Computed values

[r2SCAN meta-GGA] substitutional fluorine impurity (F_O) in amorphous InGaZnO4 prepared by melt quenching at 3 K/ps, host O site with Zn/Ga/In/In neighbours originally at 1.96/2.02/2.19/2.26 Å (remark: a learned potential made the glass; not checked against measurements; one site in one model): O vacancy filling energy relative to ½F2 (q = 0 empty, q = +1 filled, EF at the CBM, negative if exothermic) = -5.00 eV, O vacancy filling energy relative to ½F2 (q = +2 empty, q = +1 filled, EF at the CBM, negative if exothermic) = -4.06 eV